Simulation summary

At the r2SCAN with HSE06 band edges level, a film of Ta2Se on ZnO (10-10) (remark: this method failed its lab check) shows an n-type barrier height of -0.24 eV and a p-type barrier height of 2.74 eV.
According to r2SCAN+rVV10 with HSE06 band edges, the body-centered tetragonal In (101)/corundum-type Mg4Nb2O9 (0001) interface (remark: this method failed a lab check: a barrier's change between two metals on one substrate) has an n-type barrier height of 1.89 eV and a p-type barrier height of 3.36 eV.
At the r2SCAN with HSE06 band edges level, a film of NbIr on AlGaN2 (10-10) (remark: this method failed its lab check) shows an n-type barrier height of 1.78 eV and a p-type barrier height of 2.40 eV.
At the r2SCAN+rVV10 with HSE06 band edges level, the orthorhombic W2C (101)/cubic Cs2SnCl6 (111) interface (remark: this method failed a lab check: a barrier's change between two metals on one substrate) shows an n-type barrier height of 0.04 eV and a p-type barrier height of 3.88 eV.
At the r2SCAN+rVV10 with HSE06 band edges level, the TaN (10-10) [P-62m]/monoclinic LuNbO4 (110) interface (remark: this method failed a lab check: a barrier's change between two metals on one substrate) shows an n-type barrier height of 1.53 eV and a p-type barrier height of 3.67 eV.
At the r2SCAN+rVV10 with HSE06 band edges level, P21/m MoTe2(001) on Pmn21 Ag3PS4(110) (remark: this method failed a lab check: a barrier's change between two metals on one substrate) shows an n-type barrier height of 1.69 eV and a p-type barrier height of 0.60 eV.
At the r2SCAN with HSE06 band edges level, a film of NiSb2 on H-terminated diamond (110) (remark: this method failed its lab check) shows an n-type barrier height of 4.90 eV and a p-type barrier height of 0.40 eV.
According to r2SCAN+rVV10 with HSE06 band edges, the cubic ScS (100)/tetragonal SrO2 (001) interface (remark: this method failed a lab check: a barrier's change between two metals on one substrate) has an n-type barrier height of 1.13 eV and a p-type barrier height of 3.58 eV.
At the r2SCAN with HSE06 band edges level, a film of Be on CdSe (0001) (remark: this method failed a lab check: a barrier's change between two contacts on one III–V crystal; this method failed a lab check: a barrier's change between two nitrides or other such compounds on Si or Ge) shows an n-type barrier height of -0.20 eV and a p-type barrier height of 1.62 eV.
At the r2SCAN+rVV10 with HSE06 band edges level, the B2 YAg (100)/orthorhombic ScAlN2 (010) [wurtzite (10-10)] interface (remark: this method failed a lab check: a barrier's change between two metals on one substrate) shows an n-type barrier height of 1.63 eV and a p-type barrier height of 2.58 eV.
According to r2SCAN with HSE06 band edges, a film of Ni2In3 on GaN (10-10) (remark: this method failed its lab check) has an n-type barrier height of 1.12 eV and a p-type barrier height of 2.03 eV.
At the r2SCAN with HSE06 band edges level, a film of V3Si on diamond (111) (remark: this method failed its lab check) shows an n-type barrier height of 3.52 eV and a p-type barrier height of 1.78 eV.
According to r2SCAN with HSE06 band edges, ScRh on AlGaAs2(001) (remark: this method failed its lab check) has an n-type barrier height of 0.79 eV and a p-type barrier height of 0.95 eV.
At the r2SCAN with HSE06 band edges level, a film of ScIr2 on SiGe (100) (remark: this method failed its lab check) shows an n-type barrier height of 0.49 eV and a p-type barrier height of 0.54 eV.
According to r2SCAN+rVV10 with HSE06 band edges, monolayer HfS2 on Y(0001) (remark: this method failed a lab check: a barrier's change between two contacts, against spectra) has an n-type barrier height of 0.314 eV and a p-type barrier height of 1.739 eV.
At the r2SCAN with HSE06 band edges level, a film of VGe2 on GaN (0001) (remark: this method failed its lab check) shows an n-type barrier height of 1.15 eV and a p-type barrier height of 2.00 eV.
According to r2SCAN+rVV10 with HSE06 band edges, the L12 ThRh3 (110)/cubic TiNiSn (110) interface (remark: this method failed a lab check: a barrier's change between two metals on one substrate) has an n-type barrier height of 0.25 eV and a p-type barrier height of 0.35 eV.
At the r2SCAN+rVV10 with HSE06 band edges level, the hexagonal Hf (10-11)/monoclinic As2Se3 (010) interface (remark: this method failed a lab check: a barrier's change between two metals on one substrate) shows an n-type barrier height of 1.22 eV and a p-type barrier height of 0.75 eV.
According to r2SCAN with HSE06 band edges, a film of NbCrN on Si (100) (remark: this method failed its lab check) has an n-type barrier height of 0.58 eV and a p-type barrier height of 0.53 eV.
At the r2SCAN+rVV10 with HSE06 band edges level, the orthorhombic NiSi (001)/ferroelectric orthorhombic HfO2 (100) interface (remark: this method failed a lab check: a barrier's change between two metals on one substrate) shows an n-type barrier height of 1.48 eV and a p-type barrier height of 4.56 eV.
According to r2SCAN with HSE06 band edges, a film of AuZn on Si (100) (remark: this method failed its lab check) has an n-type barrier height of 0.66 eV and a p-type barrier height of 0.46 eV.
At the r2SCAN with HSE06 band edges level, a film of La3S4 on H-terminated diamond (100) (remark: this method failed its lab check) shows an n-type barrier height of 4.87 eV and a p-type barrier height of 0.42 eV.
At the r2SCAN+rVV10 with HSE06 band edges level, the HfN (100)/single-layer ZrS2 junction (remark: this method failed a lab check: a barrier's change between two contacts, against spectra) shows an n-type barrier height of 0.312 eV and a p-type barrier height of 1.674 eV.
At the r2SCAN+rVV10 with HSE06 band edges level, the orthorhombic PtSi (100)/β-SiB3 (110) interface (remark: this method failed a lab check: a barrier's change between two metals on one substrate) shows an n-type barrier height of 0.95 eV and a p-type barrier height of 1.24 eV.
At the r2SCAN with HSE06 band edges level, a film of Zr3Si2 on Si (111), with Be segregation (remark: this method failed its lab check) shows an n-type barrier height of 0.25 eV and a p-type barrier height of 0.87 eV.
At the r2SCAN+rVV10 with HSE06 band edges level, the tetragonal Hf3Ge (100)/tetragonal CaHCl (001) interface (remark: this method failed a lab check: a barrier's change between two metals on one substrate) shows an n-type barrier height of 0.88 eV and a p-type barrier height of 4.04 eV.
At the r²SCAN level, oxygen interstitial at the TiGe2(010)/Ge(001) interface (1.24×10¹⁴/cm²) (remark: another sort of site lies lower; the Fermi level reaches a band edge; an idealized interface; this method failed its lab check) shows a barrier height for electrons (ΦB,n) of 0.39 eV and a Schottky barrier height for holes of -0.04 eV.
According to r2SCAN+rVV10 with HSE06 band edges, the orthorhombic Pd2B (101)/orthorhombic TiP2S6 (100) interface (remark: this method failed a lab check: a barrier's change between two metals on one substrate) has an n-type barrier height of 0.71 eV and a p-type barrier height of 1.61 eV.
At the r2SCAN with HSE06 band edges level, a film of Zr2Si on diamond (110) (remark: this method failed its lab check) shows an n-type barrier height of 4.32 eV and a p-type barrier height of 0.97 eV.
According to r2SCAN with hybrid band edges, amorphous Y0.6Al0.4O1.09N0.27 on GaN (remark: a learned potential made the glass; this method failed a lab check: barrier for electrons) has a conduction band discontinuity (Y0.6Al0.4O1.09N0.27 minus GaN) of 1.334 eV.
According to r2SCAN+rVV10 with HSE06 band edges, the fcc Ag (111)/rhombohedral GeTe (11-20) interface (remark: this method failed a lab check: a barrier's change between two metals on one substrate) has an n-type barrier height of 0.49 eV.
At the r2SCAN+rVV10 with HSE06 band edges level, the trigonal Ta2C (0001)/rhombohedral RbHoO2 (0001) interface (remark: this method failed a lab check: a barrier's change between two metals on one substrate; 4f levels left out) shows an n-type barrier height of 4.33 eV and a p-type barrier height of 0.73 eV.